Formula	Space group	Case	Functional	Remark	Result
Ca2YGa6(10-10) slab	P6/mmm, No. 191	19.0 Å film	r2SCAN	doubtful: it includes the strain energy of another functional's geometry	surface energy σ 1.02 J m-2
Al4Se3SCl4	P3m1	-	HSE06+D3	-	G_H 10.77 GPa; E_Hill 27.39 GPa; elastic stiffness c11 78.34 GPa; elastic stiffness c12 22.45 GPa; elastic stiffness c13 3.12 GPa; elastic stiffness c33 17.62 GPa
Hf6NbC7	R-3m, No. 166	neutral N(i) center, 42-atom cell, from the pure elements	TM	doubtful: it includes the strain energy of another functional's geometry	formation energy E_f 2.73 eV
MgHOF	Pnma, No. 62	Cl(O) center, 1 in 8	r2SCAN	-	substitution energy 7.01 eV
Co2AgCu	I4/mmm	(100) surface, 5.3 Å film	PBEsol	-	work function 4.62 eV
Ni4ZnAl3(1 1 0) slab	P4/mmm, No. 123	6.1 Å film	r2SCAN	-	electronic DOS in a window of about ±0.2 eV centered on the Fermi energy 0.455 states/eV per atom
MoFe3Ir12	P4/mmm, No. 123	Ni(Ir) center (site 4 of 5), 8.33% Ni	HSE06	not the ground state	electronic DOS in a window of about ±0.4 eV centered on the Fermi energy 0.500 states/eV per atom; spin polarization around the Fermi energy 19.56 %; M_tot per cell 13.49 μ_B; largest on-site spin moment 3.690 μ_B
Au4InSn2	Pbam, No. 55	-	MACE-MPA-0 (machine-learned potential)	doubtful: it relaxed to a cell whose proportions differ from the given one's by over 8%	min. optical phonon freq. at Γ (imag. as negative) 19.30 cm⁻¹
Cd3Zn2S2Se3	Cm, No. 8	I(Se) center (next to 1 Cd and 3 Zn), 1 in 9	r2SCAN	-	unit-cell edge length a 7.224 Å; b 4.165 Å; lattice parameter c 17.34 Å; mean dopant-site bond length (CN = 4) 2.927 Å; relative change in volume per atom 3.581 %
ZnHg2S3	P1, No. 1	-	rVV10	-	mass density 6.763 g/cm3; mean NN distance 2.376 Å; unit-cell edge length a 4.220 Å; b 6.966 Å; lattice parameter c 10.06 Å; average distance between Hg and its 2 nearest neighbours 2.454 Å
Cu4Ag2Al9	C2, No. 5	-	PET-OMAD-S (machine-learned potential)	-	bulk modulus 100 GPa
Ag2PbBr4	C2/m	-	PBEsol	-	shortest interatomic distance 2.572 Å